Simulation summary

r2SCAN+rVV10 gives initially bare Ni(100), after adsorbing 25.0 H per nm² (0.96 nm² cell) (remark: a rebuilt layer, which a real surface needn't reach; from a provisional projection; its electronic state is in doubt) a mean H-Ni ICOHP (added H bonded to 3 Ni) of -1.62 eV and a mean H-Ni bond order ICOBI (added H bonded to 3 Ni) of 0.22.